DFT results

| formula | system | theory | hole mass (harmonic mean over directions) [m_e] |
|---|---|---|---|
| AgP2BiSe6 | sheet | revTPSS | 0.954 |